First-principles data

## C2H6N10 in P-1
r²SCAN+rVV10 results
electron density of states mass: 10 m_e
effective density of conduction states at 300 K: 7.9e+20 per cm³
distance to the next conduction band: 0.01 eV
hole mass: 11 m_e
hole density of states mass: 13 m_e
effective density of valence states at 300 K: 1.2e+21 per cm³

## Li2AgVS4 in P-42m
r²SCAN+rVV10 results
electron density of states mass: 3.5 m_e
effective density of conduction states at 300 K: 1.6e+20 per cm³
distance to the next conduction band: 0.01 eV
hole mass: 1.4 m_e
hole density of states mass: 3.3 m_e
effective density of valence states at 300 K: 1.5e+20 per cm³

## C9H13ClNO2P in P-1
r²SCAN+rVV10 results
electron density of states mass: 14 m_e
effective density of conduction states at 300 K: 1.3e+21 per cm³
distance to the next conduction band: 0.16 eV
hole mass: 11 m_e
hole density of states mass: 9.4 m_e
effective density of valence states at 300 K: 7.2e+20 per cm³

## CsMo3I3Cl4 in P-31c
r²SCAN+U+rVV10 results
electron density of states mass: 21 m_e
effective density of conduction states at 300 K: 2.4e+21 per cm³
distance to the next conduction band: 0.00 eV
hole mass: 6.6 m_e
hole density of states mass: 7.5 m_e
effective density of valence states at 300 K: 5.1e+20 per cm³

## CoTi2O2(PO4)2 in P21/c
r²SCAN+U results
electron density of states mass: 5.4 m_e
effective density of conduction states at 300 K: 3.2e+20 per cm³
distance to the next conduction band of its spin: 0.00 eV
distance to the conduction bottom of the other spin: 0.02 eV
hole mass: 14 m_e
hole density of states mass: 8.0 m_e

## Na2W4O13 in C2/m
r2SCAN results
electron density of states mass: 2.2 m_e
effective density of conduction states at 300 K: 8.1e+19 per cm³
distance to the next conduction band: 0.83 eV
hole mass: 3.6 m_e
hole density of states mass: 8.0 m_e
effective density of valence states at 300 K: 5.7e+20 per cm³

## K5PaO5 in C2/m
r2SCAN results
electron density of states mass: 0.85 m_e
effective density of conduction states at 300 K: 2e+19 per cm³
distance to the next conduction band: 1.19 eV
hole mass: 5.1 m_e
hole density of states mass: 6.5 m_e
effective density of valence states at 300 K: 4.2e+20 per cm³

## C11H10ClNO3 in P21
r²SCAN+rVV10 results
electron density of states mass: 6.2 m_e
effective density of conduction states at 300 K: 3.8e+20 per cm³
distance to the next conduction band: 0.00 eV
hole mass: 43 m_e
hole density of states mass: 19 m_e
effective density of valence states at 300 K: 2.1e+21 per cm³

## CaMn2O4 in Pnma
r²SCAN+U results
electron density of states mass: 2.8 m_e
effective density of conduction states at 300 K: 1.2e+20 per cm³
distance to the next conduction band of its spin: 0.32 eV
hole mass: 2.6 m_e
hole density of states mass: 5.8 m_e
effective density of valence states at 300 K: 3.5e+20 per cm³

## HoPS4 (holmium thiophosphate) in I41/acd
r2SCAN results
electron density of states mass: 3.7 m_e
effective density of conduction states at 300 K: 1.8e+20 per cm³
distance to the next conduction band: 0.00 eV
hole mass: 1.5 m_e
hole density of states mass: 2.3 m_e
effective density of valence states at 300 K: 8.8e+19 per cm³

## CsInO2 in Pna21
r2SCAN results
electron density of states mass: 0.37 m_e
effective density of conduction states at 300 K: 5.6e+18 per cm³
distance to the next conduction band: 1.80 eV
hole mass: 6.7 m_e
hole density of states mass: 9.7 m_e
effective density of valence states at 300 K: 7.6e+20 per cm³

## Fr4AgBr3 in Cmmm
r²SCAN+rVV10 results
electron density of states mass: 0.93 m_e
effective density of conduction states at 300 K: 2.2e+19 per cm³
distance to the next conduction band: 0.54 eV
hole mass: 2.7 m_e
hole density of states mass: 4.4 m_e
effective density of valence states at 300 K: 2.3e+20 per cm³

## Cs2K3AuP2 in P63/mmc
r²SCAN+rVV10 results
electron density of states mass: 0.38 m_e
effective density of conduction states at 300 K: 5.8e+18 per cm³
distance to the next conduction band: 0.26 eV
hole mass: 1.4 m_e
hole density of states mass: 3.3 m_e
effective density of valence states at 300 K: 1.5e+20 per cm³

## SrFePoO6 in C2
r²SCAN+U results
electron density of states mass: 1.9 m_e
effective density of conduction states at 300 K: 6.7e+19 per cm³
distance to the next conduction band of its spin: 1.42 eV
distance to the conduction bottom of the other spin: 0.21 eV
hole mass: 7.1 m_e
hole density of states mass: 7.1 m_e

## Ag3(AsF6)Br2 in C2/m
r2SCAN results
electron density of states mass: 0.44 m_e
effective density of conduction states at 300 K: 7.3e+18 per cm³
distance to the next conduction band: 2.30 eV
hole mass: 1.2 m_e
hole density of states mass: 1.6 m_e
effective density of valence states at 300 K: 5e+19 per cm³

## Rb2MnU3O11 in R-3c
r²SCAN+U results
electron density of states mass: 34 m_e
effective density of conduction states at 300 K: 5e+21 per cm³
distance to the next conduction band of its spin: 0.00 eV
distance to the conduction bottom of the other spin: 0.04 eV
hole mass: 4.0 m_e
hole density of states mass: 3.5 m_e

## CsPbYI6 in P312
r²SCAN+rVV10 results
electron density of states mass: 6.6 m_e
effective density of conduction states at 300 K: 4.3e+20 per cm³
distance to the next conduction band: 0.04 eV
hole mass: 4.0 m_e
hole density of states mass: 4.3 m_e
effective density of valence states at 300 K: 2.2e+20 per cm³

## CaLaMnNbO6 in Pc
r²SCAN+U results
electron density of states mass: 4.1 m_e
effective density of conduction states at 300 K: 2.1e+20 per cm³
distance to the next conduction band of its spin: 0.03 eV
hole mass: 5.9 m_e
hole density of states mass: 11 m_e
effective density of valence states at 300 K: 8.6e+20 per cm³

## K2Ca3Br8 in C2/m
r²SCAN+rVV10 results
electron density of states mass: 0.42 m_e
effective density of conduction states at 300 K: 6.8e+18 per cm³
distance to the next conduction band: 0.32 eV
hole mass: 7.9 m_e
hole density of states mass: 9.5 m_e
effective density of valence states at 300 K: 7.4e+20 per cm³

## FrSbS2 in C2/c
r²SCAN+rVV10 results
electron density of states mass: 1.2 m_e
effective density of conduction states at 300 K: 3.2e+19 per cm³
distance to the next conduction band: 0.15 eV
hole mass: 3.3 m_e
hole density of states mass: 3.3 m_e
effective density of valence states at 300 K: 1.5e+20 per cm³

## CaSe2 in I4/mcm
r2SCAN results
electron density of states mass: 2.2 m_e
effective density of conduction states at 300 K: 8e+19 per cm³
distance to the next conduction band: 0.62 eV
hole mass: 0.43 m_e
hole density of states mass: 0.54 m_e
effective density of valence states at 300 K: 9.9e+18 per cm³

## Ag2CrO5 in C2/c
r2SCAN results
electron density of states mass: 8.2 m_e
effective density of conduction states at 300 K: 5.9e+20 per cm³
distance to the next conduction band of its spin: 0.01 eV
hole mass: 1.2 m_e
hole density of states mass: 3.2 m_e
effective density of valence states at 300 K: 1.5e+20 per cm³

## Na3Er2TmO6 in C2/m
r2SCAN results
electron density of states mass: 0.41 m_e
effective density of conduction states at 300 K: 6.6e+18 per cm³
distance to the next conduction band: 1.62 eV
hole mass: 2.7 m_e
hole density of states mass: 7.2 m_e
effective density of valence states at 300 K: 4.9e+20 per cm³

## C12H18MnO14S2 in P-1
r²SCAN+U+rVV10 results
electron density of states mass: 3.9 m_e
effective density of conduction states at 300 K: 2e+20 per cm³
distance to the next conduction band of its spin: 0.29 eV
distance to the conduction bottom of the other spin: 0.00 eV
hole density of states mass: 13 m_e
effective density of valence states at 300 K: 1.2e+21 per cm³